DFT results

According to PBEsol, the (110) face of L10 CuNi (3.5 Å film) has a surface energy of 2.2 J/m2. According to MACE-MPA-0 (machine-learned potential), the (100) face of Ti4CN (I-4m2, No. 119) (6.2 Å film) has a surface energy of 2.0 J/m2. According to PET-OMat-S (machine-learned potential), the (11-20) face of ordered InP0.6As0.4 (R3m, No. 160) (4.2 Å film) has a surface energy of 0.4 J/m2. According to MACE-MPA-0 (machine-learned potential), the (100) face of HgMg2 (Pnma, No. 62) (12.2 Å film) has a surface energy of 0.6 J/m2.